When gallium incorporated on the beryllium sublattice in BeCdSe₂ (space group I4̄2d, tetragonal) (1/8 substitution) is calculated with HSE06, the calculated widest band gap in the vicinity of the Fermi level is 2.273 eV and the calculated energy of the lowest unoccupied state relative to the highest occupied state is 0.000 eV.
When HfSeTe (space group F-43m) is calculated with LDA (remark: doubtful: it includes the strain energy of another functional's geometry), the formation energy per atom is -1.00 eV atom⁻¹.
We ran r2SCAN on a neutral Ti vacancy in Ba2TiTaO6 (space group Fm-3m) (40-atom cell, from the pure elements) and found that its E_form is 5.16 eV.
When the (101̄0) facet of Hf₆ZrTi₂ (space group P6/mmm, hexagonal) (12.6 Å thick layer) is calculated with r2SCAN, the WF is 3.34 eV.
When V₈N (space group P4₂/mnm, tetragonal) is calculated with r²SCAN+rVV10, the calculated bandgap energy is 0.00 eV.
When the (110) facet of NbNi₂Al₃ (space group P4/mmm, tetragonal) (8.1 Å thick layer) is calculated with r2SCAN, the surface energy γ is 1.91 J/m2.
We ran PET-MAD-S 1.6 (machine-learned potential) on yttrium incorporated on the cadmium sublattice in chalcopyrite cadmium tin diarsenide (1/8 substitution) and found that its energy of substitution is -1.47 eV.
We ran r2SCAN on gold incorporated on the titanium sublattice in Ti₂Ag (space group I4/mmm, tetragonal) (1/18 substitution) and found that its energy of substitution is -0.13 eV.
We ran r2SCAN on barium incorporated on the strontium sublattice (next to 8 Ag and 4 Zn) in Sr₂Ag₃Zn (space group Fmmm, orthorhombic) (1/12 substitution) and found that its density of states within about 0.4 eV of the Fermi energy is 0.502 states/eV per atom.
We ran TM on CdHg3S2TeSe (space group Amm2) and found that its mean atomic volume is 28.7 Å3/atom.
We ran HSE06 on indium incorporated on the cadmium sublattice in MgCdZn₄S₆ (space group R3m, rhombohedral) (1/4 substitution) (remark: doubtful) and found that its total magnetization of the cell is 0.500 μB and its largest atomic spin magnetic moment is 0.125 μB.
When the (112̄0) facet of Co₃Zn (space group R3̄m, rhombohedral) (5.0 Å thick layer) is calculated with PBEsol, the mean nearest-neighbour (NN) spacing is 2.368 Å, the slab thickness d between the centres of the outermost atoms is 4.100 Å and the shortest nearest-neighbor distance is 2.320 Å.
We ran r2SCAN on ruthenium incorporated on the platinum sublattice in Pt₂B (space group P6₃/mmc, hexagonal) (1/16 substitution) and found that its lattice parameter a is 2.904 Å, its length of lattice vector c is 10.41 Å, its average of the 3 shortest interatomic distances from the doping site is 2.132 Å and its volume change per atom is -1.012 %.
When the (010) surface of BeZnS2 (space group Pmc21) (18.8 Å film) is calculated with r²SCAN+D3(BJ), the E_vac − E_CBM is 2.63 eV.
When iron incorporated on the cobalt sublattice (next to 4 Co and 8 Pt) in Co₅Pt₃Pd₂ (space group P4/mmm, tetragonal) (20% Fe-doped) is calculated with HISS, the density of states within about 0.4 eV of the Fermi energy is 0.359 states/eV per atom, the degree of spin polarisation around EF is -45.44 %, the total magnetization of the cell is 13.85 μB and the largest atomic spin magnetic moment is 3.447 μB.
We ran r2SCAN on a (100) thin film of Zr₃Ta₂C₅ (slab thickness ca. 14 Å, Miller indices {211} in the underlying cubic lattice, Mo substitution at the outermost Ta positions) and found that its WF is 4.70 eV.
When a neutral titanium-on-vanadium antisite defect in Ti₅VAlC₃ (space group R3m, rhombohedral) (40-atom supercell, referenced to the pure elements) is calculated with r2SCAN (remark: doubtful), the E_form is -0.85 eV.
When manganese incorporated on the iron sublattice in skutterudite EuFe₄P₁₂ (1/8 substitution) is calculated with PBEsol, the lattice parameter a is 7.740 Å, the average of the 6 shortest interatomic distances from the doping site is 2.290 Å and the volume change per atom is 0.917 %.
When the (110) facet of Pd₃Se₄ (space group C2/m, monoclinic) (10.9 Å thick layer) is calculated with PBEsol, the WF is 5.19 eV.
When the (101̄1) facet of tricalcium dinitride (space group P3̄m1, trigonal) (17.8 Å thick layer) is calculated with r2SCAN, the surface energy γ is 0.77 J/m2.
When a neutral selenium-on-sulfur antisite defect in Pb₂CdSSe₂ (space group Imm2, orthorhombic) (30-atom supercell, referenced to the pure elements) is calculated with PBEsol, the E_form is 0.05 eV.
We ran HSE06 on the (010) facet of TiMo₃ (space group Immm, orthorhombic) (4.4 Å thick layer) (remark: doubtful: it includes the strain energy of another functional's geometry) and found that its surface energy γ is 2.93 J/m2.
We ran HSE06 on MgBeC (space group F4̄3m, cubic) and found that its calculated bandgap energy is 1.66 eV.
When ceria (cerium(IV) oxide) (space group Fm3̄m, cubic) is calculated with DD-RSH-CAM, the calculated widest band gap in the vicinity of the Fermi level is 5.281 eV and the calculated energy of the lowest unoccupied state relative to the highest occupied state is 5.281 eV. In the lab, it shows a band gap of 3.2 eV (approximate value).